Computed values

When the As$_{\mathrm{Al}}$ defect in wurtzite aluminum nitride (zero net charge) is calculated with DFT (r2SCAN), the on-site IFC of As (softest axis) is 16.3 eV/Å², the on-site IFC of As (intermediate axis) is 16.3 eV/Å² and the largest eigenvalue of the on-site force-constant matrix of As is 21.0 eV/Å².

We ran DFT (r2SCAN) on the As$_{\mathrm{B}}$ defect in zinc-blende boron phosphide (zero net charge) (remark: rough, as its electronic state depends on the k-points) and found that its on-site IFC of As (softest axis) is 18.2 eV/Å², its on-site IFC of As (intermediate axis) is 18.2 eV/Å² and its largest eigenvalue of the on-site force-constant matrix of As is 18.9 eV/Å².

When interstitial As in beta-Si3N4 in P63/m (charge +2, 1 unpaired electron) is calculated with DFT (PBEsol) (remark: rough, as an atom is too loosely held to be harmonic), the on-site IFC of As (softest axis) is 1.7 eV/Å², the on-site IFC of As (intermediate axis) is 7.3 eV/Å² and the largest eigenvalue of the on-site force-constant matrix of As is 7.3 eV/Å².

When zinc-blende gallium arsenide in F$\bar{4}$3m is calculated with DFT (PBEsol), the onsite force constant Φ$_{ii}$ of the arsenic atom along any direction is 10.9 eV/Å².

We ran DFT (r2SCAN) on the As$_{\mathrm{Zn}}$ defect in B4 zinc oxide (q = +1) and found that its on-site IFC of As (softest axis) is 18.0 eV/Å², its on-site IFC of As (intermediate axis) is 18.3 eV/Å² and its largest eigenvalue of the on-site force-constant matrix of As is 20.5 eV/Å².

When As on In's site in ZnInGaO4 in R3m (ordered model, neutral) is calculated with hybrid DFT (HSE06), the on-site IFC of As (softest axis) is 12.8 eV/Å², the on-site IFC of As (intermediate axis) is 17.1 eV/Å² and the largest eigenvalue of the on-site force-constant matrix of As is 18.2 eV/Å².

When As on In's site in wurtzite InN in P63mc (charge +2) is calculated with DFT (PBEsol) (remark: the host's gap nearly or wholly closes in this functional), the on-site IFC of As (softest axis) is 25.1 eV/Å², the on-site IFC of As (intermediate axis) is 25.5 eV/Å² and the largest eigenvalue of the on-site force-constant matrix of As is 25.5 eV/Å².

We ran DFT (PBEsol) on As on O's site in alpha-Al2O3 in R-3c (charge +5, As relaxed off the site, like an interstitial beside a vacancy) (remark: its small supercell probably lowers the symmetry; rough, as an atom is too loosely held to be harmonic) and found that its on-site IFC of As (softest axis) is 5.9 eV/Å², its on-site IFC of As (intermediate axis) is 31.7 eV/Å² and its largest eigenvalue of the on-site force-constant matrix of As is 33.9 eV/Å².

We ran hybrid DFT (HSE06) on zinc-blende indium arsenide in F$\bar{4}$3m and found that its onsite force constant Φ$_{ii}$ of the arsenic atom along any direction is 9.8 eV/Å².

We ran DFT (r2SCAN) on the As$_{\mathrm{Al}}$ defect in cubic aluminum phosphide (zero net charge) and found that its onsite force constant Φ$_{ii}$ of the arsenic atom along any direction is 8.8 eV/Å².

We ran DFT (r2SCAN) on interstitial As in 3C-SiC in F-43m (charge +5) and found that its on-site IFC of As (softest axis) is 28.0 eV/Å², its on-site IFC of As (intermediate axis) is 28.0 eV/Å² and its largest eigenvalue of the on-site force-constant matrix of As is 29.6 eV/Å².

When the As$_{\mathrm{O}}$ defect in magnesium oxide in Fm$\bar{3}$m (net charge: +1, number of unpaired electrons: 2) is calculated with DFT (PBEsol), the on-site IFC of As (softest axis) is 15.0 eV/Å², the on-site IFC of As (intermediate axis) is 15.2 eV/Å² and the largest eigenvalue of the on-site force-constant matrix of As is 20.3 eV/Å².

When the As$_{\mathrm{B}}$ defect in cubic boron nitride (q = +1, spin S = 1/2) is calculated with DFT (PBEsol) (remark: from a small supercell, whose images affect the defect strongly), the on-site IFC of As (softest axis) is 30.7 eV/Å², the on-site IFC of As (intermediate axis) is 45.0 eV/Å² and the largest eigenvalue of the on-site force-constant matrix of As is 45.0 eV/Å².